We ran r²SCAN on a nanosheet of PbBr2 (parallel bilayer, Br-on-Pb stacking) and found that its ionization potential is 7.24 eV.

We ran HSE06 on a nanosheet of BiSbSeTe2 (180°-twisted bilayer, Te-on-Sb stacking) (remark: doubtful) and found that its ionization potential is 4.98 eV.

We ran PBE+D3(BJ) on a nanosheet of BiSbTe3 (parallel bilayer, Te-on-Sb stacking) (remark: doubtful) and found that its ionization potential is 4.77 eV.

When a nanosheet of WO2 is calculated with PBE, the ionization potential is 6.51 eV.